Calculated properties

RuCa3 (space group R-3m, rhombohedral) by r²SCAN (remark: the magnetic order is undecided) -> net moment 0.05 μB/atom
Ga3NiO3 (space group P1, triclinic) by r²SCAN -> density 6.90 g/cm³, energy above competing phases 50 meV/atom, cohesive energy 4.65 eV/atom, states at Fermi level 0.13 per eV per atom
Ga2Mo4O9 (space group P-3c1) by r2SCAN+U -> volume 11.2 Å³/atom
Fe3Cs5O6 (space group P212121, orthorhombic) by r2SCAN+U -> net moment 0.21 μB/atom